r²SCAN+rVV10 gives monoclinic C7H5NSSe (space group P21/c) an electron effective mass m* of 2.60 m₀.

DFT (r2SCAN) gives orthorhombic Hg5Na (space group Cmmm) an interband part of Im ε(ω) at a photon energy of 0.5 eV of 35, an interband part of Im ε(ω) at a photon energy of 0.75 eV of 29, an interband part of Im ε(ω) at a photon energy of 1 eV of 11, an interband part of Im ε(ω) at a photon energy of 1.25 eV of 12, an interband part of Im ε(ω) at a photon energy of 1.5 eV of 12 and an interband part of Im ε(ω) at a photon energy of 2 eV of 17.

DFT (r2SCAN) gives cubic AlPdV6 (space group Pm-3) a volume of 13.8 A^3/atom.

r²SCAN+U predicts that monoclinic GeLi2Mn3O8 (space group C2/m) has a valence-band effective DOS at 300 K of 2.2e+20 per cm³, a spacing between the uppermost valence band and the next one of like spin of 1.63 eV and a magnitude of the VBM offset between spin channels of 0.03 eV.

DFT (r2SCAN) gives orthorhombic Ca2PtZn (space group Amm2) a ħω_p of 4.28 eV, a √⟨v_F²⟩ of 5.78 ×10⁵ m/s, a ρλ of 16.7 ×10⁻¹⁶ Ω m², a plasma frequency along the direction where it is lowest of 3.46 eV, a maximum plasma frequency of 5.34 eV and an electrical resistivity times electron mean free path (ρ·λ) for transport along the best axis of 11.9 ×10⁻¹⁶ Ω m².

r²SCAN+rVV10 gives triclinic C6H10FNO4 (space group P-1) a ΔE_hull of 204 meV per atom, an E_coh of 4.53 eV/atom and a crystallographic density Dx of 1.58 g cm⁻³.

r²SCAN+U predicts that orthorhombic Cr2DyNdO8 (space group F222) has an electron effective mass m* of 4.20 m₀.

DFT (r2SCAN) gives hexagonal IrScZn (space group P-62m) a width of the hyperbolic region of 0.00 eV and an avg. Im ε_inter for λ from 800 to 2500 nm of 40.